Simulation summary

We ran r²SCAN+rVV10 on the etch step (*Si)Si(OH)3 → *Si(OH) + Si(OH)2(g) (Si(OH)2 leaving) on H-Si(111) surface with each top Si atom singly terminated (periodic slab with a lateral area of 1.15 nm²) (remark: the saddle covers only part of the step) and found that its Si-O distance at the transition state (a bond that the reaction forms) is 1.82 Å, its scissile Si–O bond length in the transition structure is 1.85 Å and its scissile Si–Si bond length in the transition-state geometry is 2.59 Å.
We ran r²SCAN+rVV10 on the etch step (*N)2(*NH)SiF + MeOH(g) → (*N)2SiF(OCH3)···*NH2 (MeOH adding across the Si-N back bond (to *NH)) on NH2/NH-terminated β-Si3N4(0001) (6.0 and 6.0 nm⁻², respectively) (lateral cell area of 1.50 nm²) and found that its silicon-oxygen distance in the transition-state geometry, for the bond that forms is 2.14 Å, its nitrogen-hydrogen distance in the transition-state geometry, for the bond that forms is 1.24 Å, its r(O-H) at the TS, bond broken is 1.23 Å and its lower limit of the imaginary vibrational frequency at the transition state is 1074 cm-1.
When the etch step (*CH2)SiF2(CH3) + H2O(g) → *CH3 + SiF2(CH3)(OH)(g) (H2O breaking the last Si-C back bond) on (101) surface of α-cristobalite SiO2 with a single-silanol density of 4.9 nm⁻² (periodic slab with a lateral area of 1.63 nm²) is calculated with r²SCAN+rVV10, the Si-O distance at the transition state (a bond that the reaction forms) is 1.76 Å, the C-H distance at the transition state (a bond that the reaction forms) is 1.47 Å, the scissile O–H bond length in the transition structure is 1.14 Å, the scissile Si–C bond length in the transition structure is 2.32 Å and the lower limit of the transition-state imaginary vibrational frequency is 1064 cm-1.
When the reaction SiMe(NMe2)3 → SiMe(NMe2)2* + NMe2* (SiMe(NMe2)3 = tris(dimethylamino)(methyl)silane) on a-Al2O3 with a surface OH coverage of 7.2 per nm² (lateral cell area: 1.11 nm²) is calculated with r²SCAN+rVV10 (remark: one patch of a glass that a learned potential made; the slab has a lower form), the Si–O separation at the saddle point for the bond that forms is 1.76 Å, the N–Al separation at the saddle point for the bond that forms is 2.00 Å, the dTS(Si–N) of the bond cleaved in the reaction is 2.52 Å and the TS imaginary frequency (lower bound) is 85 cm-1.